First-principles data

[SevenNet-l3i5 (machine-learned potential)] NaLiTa2O6 (space group R3), -2% biaxial strain in the (10-10) plane: volume = 11.4 Å³ per atom
[rev-vdW-DF2] Sn2Pb2SSe3 (space group Pm), at 2 GPa: computed smallest direct gap = 0.670 eV